DFT results

| compound | symmetry | system | method | remark | magnetic moment [μB per atom] |
|---|---|---|---|---|---|
| Ir2MnTe6 | - | (010) film, about 8 Å thick (on the ordered crystal's own axes) | DFT-LDA | - | 0.26 |
| rhombohedral Co$_{3}$Fe$_{2}$ (10$\bar{1}$1) | R$\bar{3}$m | film thickness 6.4 Å | GGA-PBEsol | not the ground state | 2.07 |
| orthorhombic U$_{4}$SbPN$_{4}$ | Cmmm | - | SOGGA | - | 0.59 |
| orthorhombic LuFeO3 | Pnma | (100) surface, 5.5 Å film | r2SCAN+rVV10 | - | 1.00 |
| Co$_{2}$Ir$_{2}$Ru | - | (0001) surface slab, ~10 Å thick, indexed on the ordered crystal's axes, outermost Ir replaced by Rh | GGA-PBEsol | doubtful | 0.84 |
| tetragonal ordered Zr$_{0.5}$Ti$_{0.5}$Fe (110) | P4/mmm | film thickness 10.7 Å | GGA-PBEsol | - | 0.14 |
| CuTa2O6 | P-1 | (100) surface, 3.6 Å film | r2SCAN+rVV10 | not the ground state | 0.11 |
| hexagonal PdCrAs (10$\bar{1}$0) | P$\bar{6}$2m | film thickness 16.8 Å | GGA-PBEsol | - | 1.00 |
| trigonal NiPtCo$_{2}$Fe$_{2}$ | P$\bar{3}$m1 | - | PBEsol+SOC | - | 1.60 |
| Mg5VO6 | C2/m | - | LDA+U | - | 0.25 |
| monoclinic PdFe$_{5}$ | P2/m | - | TM | - | 2.31 |
| HfFe2Ni3 | Imm2 | - | HSE | - | 1.25 |
| TiMn2Sb | Fm-3m | - | BEEF-vdW | - | 0.24 |
| rhombohedral NiCo$_{2}$Nb (0001) | R$\bar{3}$m | film thickness 6.2 Å | PBEsol+SOC | - | 0.33 |
| Co4Pt5Ni | P4/mmm | - | r²SCAN | - | 1.11 |
| Pu2Rh2In | P4/mbm | - | HSE | - | 2.03 |